{"formula": "amorphous oxide with a metal composition of In:Ga:Zn = 1:3:6", "case": "O atom (bonded to 1 Ga and 3 Zn; 3.90 Å from the defect) at interstitial H (charge +1; as a hydroxyl; nearest metals Zn at 2.5 Å, Zn at 2.5 Å, Zn at 2.5 Å, In at 2.6 Å and Zn at 3.1 Å)", "xc": "LAK on r2SCAN geometries", "remark": "such values missed their lab check; a learned potential made the glass", "quadrupole coupling C_Q of ¹⁷O [MHz]": 3.74}